a-Ga2O3, Ga atom (bonded to 4 O; to 5 O without the defect; 3.80 Å from the defect) at interstitial H (charge -1; as H on metal; nearest metals Ga at 1.5 Å, Ga at 2.9 Å, Ga at 2.9 Å, Ga at 3.0 Å and Ga at 3.3 Å) | r2SCAN meta-GGA (remark: such values missed their lab check; a learned potential made the glass; usually not the lowest form at this charge) | ⁷¹Ga quadrupole coupling constant (C_Q) 10.4 MHz | quadrupolar asymmetry parameter ηQ 0.82
amorphous In-Ga mixed oxide with a molar In-to-Ga ratio of 1:5, Ga atom (neighbours O at 1.80, 1.93, 2.11 and 2.23 Å; H at 1.56 Å; nearest metal Ga at 2.89 Å; 1.56 Å from the defect) at interstitial H (charge -1; as H on metal; nearest metals Ga at 1.6 Å, Ga at 2.0 Å, Ga at 2.4 Å, In at 3.1 Å and Ga at 3.2 Å) | r2SCAN meta-GGA (remark: such values missed their lab check; a learned potential made the glass; usually not the lowest form at this charge) | ⁷¹Ga quadrupole coupling constant (C_Q) -34.0 MHz | quadrupolar asymmetry parameter ηQ 0.86
low-density a-InGaZnO4 model with ρ = 4.75 g·cm⁻³, Ga atom (bonded to 4 O at 1.82 to 1.86 Å), defect-free quenched configuration #7 | LAK on r2SCAN geometries (remark: such values missed their lab check; a learned potential made the glass; the sign means little, as η is near 1) | ⁷¹Ga quadrupole coupling constant (C_Q) -10.0 MHz
amorphous In-Ga-Zn oxide (In:Ga:Zn = 1:3:6), Ga atom (bonded to 4 O; 3.89 Å from the defect) at interstitial H (charge -1; as a hydroxyl; nearest metals Zn at 2.3 Å, Zn at 2.4 Å, Ga at 2.4 Å, Zn at 2.7 Å and Zn at 2.9 Å) | r2SCAN meta-GGA (remark: such values missed their lab check; a learned potential made the glass; metals trap two of the electrons, and in HSE06 such forms are almost never as stable as charge +1) | ⁷¹Ga quadrupole coupling constant (C_Q) 23.5 MHz | quadrupolar asymmetry parameter ηQ 0.75
amorphous In-Ga-Zn oxide (In:Ga:Zn = 2:3:1), Ga atom (bonded to 4 O; 2.50 Å from the defect) at interstitial H (charge -1; as a hydroxyl; nearest metals Ga at 2.5 Å, In at 2.5 Å, Ga at 2.6 Å, Ga at 3.0 Å and Ga at 3.0 Å) | r2SCAN meta-GGA (remark: such values missed their lab check; a learned potential made the glass; it may ionize in a larger cell; metals trap two of the electrons, and in HSE06 such forms are almost never as stable as charge +1) | ⁷¹Ga quadrupole coupling constant (C_Q) 21.8 MHz | quadrupolar asymmetry parameter ηQ 0.24
amorphous mixed oxide of indium, gallium and zinc in the atomic proportions 1:4:1, Ga atom (neighbours O at 1.93, 1.95, 1.98 and 2.02 Å; H at 1.56 Å; nearest metal Ga at 3.01 Å; 1.56 Å from the defect) at interstitial H (charge -1; as H on metal; nearest metals Ga at 1.6 Å, Zn at 2.5 Å, Ga at 2.7 Å, In at 2.9 Å and In at 3.3 Å) | r2SCAN meta-GGA (remark: such values missed their lab check; a learned potential made the glass; usually not the lowest form at this charge) | ⁷¹Ga quadrupole coupling constant (C_Q) -22.6 MHz | quadrupolar asymmetry parameter ηQ 0.55
amorphous Ga-Zn oxide (Ga:Zn = 1:1), Ga atom (bonded to 5 O; 3.74 Å from the defect) at an O vacancy (charge 0; the missing O was bonded to 1 Ga and 3 Zn; nearest metals Zn at 1.5 Å, Ga at 1.7 Å, Zn at 1.8 Å, Zn at 2.5 Å and Ga at 3.3 Å) | HSE06 on r2SCAN geometries (remark: such values missed their lab check; a learned potential made the glass) | ⁷¹Ga quadrupole coupling constant (C_Q) -25.0 MHz
amorphous mixed oxide of indium, gallium and zinc in the atomic proportions 2:2:1, Ga atom (bonded to 4 O at 1.82 to 1.89 Å), defect-free quenched configuration #6 | r2SCAN meta-GGA (remark: such values missed their lab check; a learned potential made the glass) | ⁷¹Ga quadrupole coupling constant (C_Q) 12.6 MHz | quadrupolar asymmetry parameter ηQ 0.23
amorphous mixed oxide of indium, gallium and zinc in the atomic proportions 1:3:2, Ga atom (bonded to 4 O; 3.45 Å from the defect) at an O vacancy holding one H (charge +1; as H on metal; the missing O was bonded to 1 In, 1 Ga and 2 Zn; nearest metals Ga at 1.8 Å, Zn at 1.9 Å, In at 2.4 Å, Zn at 2.6 Å and Ga at 3.6 Å) | r2SCAN meta-GGA (remark: such values missed their lab check; a learned potential made the glass) | ⁷¹Ga quadrupole coupling constant (C_Q) 19.8 MHz | quadrupolar asymmetry parameter ηQ 0.64
amorphous In-Ga oxide (In:Ga = 1:1), Ga atom (bonded to 4 O; 3.04 Å from the defect) at interstitial H (charge +1; as a hydroxyl; nearest metals In at 2.6 Å, Ga at 2.8 Å, In at 2.8 Å, Ga at 3.0 Å and Ga at 3.0 Å) | HSE06 on r2SCAN geometries (remark: such values missed their lab check; a learned potential made the glass) | ⁷¹Ga quadrupole coupling constant (C_Q) 19.2 MHz
amorphous mixed oxide of indium, gallium and zinc in the atomic proportions 10:1:1, Ga atom (bonded to 4 O; 3.62 Å from the defect) at an O vacancy (charge +2; the missing O was bonded to 2 In, 1 Ga and 1 Zn; nearest metals Zn at 1.9 Å, In at 2.3 Å, In at 2.5 Å, Ga at 2.5 Å and Ga at 3.6 Å) | LAK on r2SCAN geometries (remark: such values missed their lab check; a learned potential made the glass; the sign means little, as η is near 1) | ⁷¹Ga quadrupole coupling constant (C_Q) -15.0 MHz
amorphous mixed oxide of indium, gallium and zinc in the atomic proportions 2:1:1, Ga atom (bonded to 4 O; 3.54 Å from the defect) at an O vacancy holding one H (charge -1; as H on metal; the missing O was bonded to 3 In and 1 Zn; nearest metals Ga at 1.6 Å, In at 1.7 Å, In at 2.4 Å, Zn at 3.0 Å and In at 3.6 Å) | LAK on r2SCAN geometries (remark: such values missed their lab check; a learned potential made the glass; metals trap two of the electrons, and in HSE06 such forms are almost never as stable as charge +1) | ⁷¹Ga quadrupole coupling constant (C_Q) -11.0 MHz
amorphous mixed oxide of indium, gallium and zinc in the atomic proportions 1:2:1, Ga atom (bonded to 4 O; 2.39 Å from the defect) at interstitial H (charge +1; as a hydroxyl; nearest metals Zn at 2.4 Å, Ga at 2.4 Å, In at 2.4 Å, Ga at 2.8 Å and In at 2.8 Å) | LAK on r2SCAN geometries (remark: such values missed their lab check; a learned potential made the glass) | ⁷¹Ga quadrupole coupling constant (C_Q) 20.4 MHz
amorphous Ga-Zn mixed oxide with a molar Ga-to-Zn ratio of 2:1, Ga atom (with a share of the trapped electrons; neighbours O at 1.88, 1.90 and 1.95 Å; nearest metal Ga at 2.40 Å; 2.98 Å from the defect) at an O vacancy holding one H (charge -1; as H on metal; the missing O was bonded to 3 Ga; nearest metals Ga at 1.9 Å, Ga at 1.9 Å, Ga at 2.3 Å, Zn at 3.2 Å and Ga at 3.3 Å) | HSE06 on r2SCAN geometries (remark: such values missed their lab check; a learned potential made the glass; metals trap two of the electrons, and in HSE06 such forms are almost never as stable as charge +1) | ⁷¹Ga quadrupole coupling constant (C_Q) 22.3 MHz | quadrupolar asymmetry parameter ηQ 0.48
amorphous mixed oxide of indium, gallium and zinc in the atomic proportions 2:1:2, Ga atom (bonded to 5 O; to 4 O without the defect; 2.48 Å from the defect) at interstitial H (charge -1; as a hydroxyl; nearest metals Ga at 2.5 Å, Ga at 2.6 Å, Zn at 2.7 Å, Zn at 2.7 Å and Zn at 3.0 Å) | LAK on r2SCAN geometries (remark: such values missed their lab check; a learned potential made the glass; it may ionize in a larger cell; metals trap two of the electrons, and in HSE06 such forms are almost never as stable as charge +1; includes a lasting rearrangement of the glass) | ⁷¹Ga quadrupole coupling constant (C_Q) 16.5 MHz
amorphous In-Ga-Zn oxide (In:Ga:Zn = 1:1:2), Ga atom (bonded to 4 O at 1.80 to 1.86 Å), defect-free, quenched sample 3 | r2SCAN meta-GGA (remark: such values missed their lab check; a learned potential made the glass) | ⁷¹Ga quadrupole coupling constant (C_Q) 11.6 MHz | quadrupolar asymmetry parameter ηQ 0.38